Crystal  Symmetry  Case  Method  Distance from Ni to its farthest first-shell neighbor [Å]  out-of-plane strain normal to (010) [%]
Ni2Ge  Pnma, No. 62  under biaxial strain of -0.75% in the (010) plane  PBE  2.785  0.787